r²SCAN predicts that a Ga atom (neighbours O at 1.81, 1.82, 1.88 and 1.90 Å; nearest metal Zn at 3.01 Å; 2.41 Å from the defect) at interstitial H (charge +1; as a hydroxyl; nearest metals Ga at 2.4 Å, Zn at 2.7 Å, Zn at 2.9 Å, Zn at 2.9 Å and Ga at 3.1 Å) in amorphous InGaZnO4 of low density (5.24 g/cm³) (remark: such values missed their lab check; a learned potential made the glass) has a quadrupole interaction constant C_Q of the ⁷¹Ga nucleus of -10.8 MHz and an EFG asymmetry parameter η of 0.47.

HSE06 ΔSCF on r2SCAN+rVV10 geometries predicts that a surface N atom (bonded to 3 Si, and to Zn of the adsorbate; 1.7 Å below the adsorbate-free surface's top heavy atom) beside reacted ZnEt2 (split into C2H5Zn (on N and Si) and C2H5 (on Si)) on clean β-Si3N4(0001) slab (0.67 nm⁻² coverage) (remark: its lab check passed, but had no case like this; the surface is metastable, as it has a lower form; other products may be lower) has a N 1s binding energy (referenced to the vacuum level of the adsorbate-free surface, calibrated to one measured line) of 402.80 eV and a N 1s core-level shift with respect to the substrate line of 0.14 eV.

r2SCAN+rVV10 gives an unsupported (10-10) nanosheet of 6 cation layers taken from the wurtzite polymorph of ZnO (P6_3mc) (2 × (NH in place of O) per 34 Å² on each face, 2×1 supercell) (remark: not checked against measurements) a cation Bader charge averaged over cation layer 1 on both sides (layer 1 = outermost) of 1.16 e, a cation Bader charge averaged over cation layer 2 on both sides (layer 1 = outermost) of 1.26 e and a cation Bader charge averaged over cation layer 3 on both sides (layer 1 = outermost) of 1.27 e.

LAK + Landauer transport gives Zn solute at the (10-13)[1-210] STGB in hcp Ru (substituted for Ru, areal solute concentration 4.5 atoms/nm²) (remark: the same calculation in r2SCAN missed its lab check on pure metals' clean boundaries; may not be converged) an added area-specific resistance vs. the undoped boundary of 0.247 fΩ m², an areal resistance of 0.566 fΩ m², a mean reflection coefficient for electrons of 50.0 % and a Landauer conductance divided by cross-sectional area of 0.8840 ×10¹⁵ S/m².